DFT results

a-InGaZnO₄ model prepared by cooling at 3 K/ps, O atom (bonded to 2 In and 1 Ga; 2.60 Å from the defect) at an O vacancy (charge +2; the missing O was bonded to 1 In and 2 Ga; nearest metals Ga at 2.2 Å, In at 2.5 Å, Ga at 2.7 Å, Ga at 3.2 Å and In at 3.7 Å) by LAK on r2SCAN geometries (remark: such values missed their lab check; a learned potential made the glass; includes a lasting rearrangement of the glass) => electric quadrupole coupling constant C_Q of the O-17 nucleus 4.12 MHz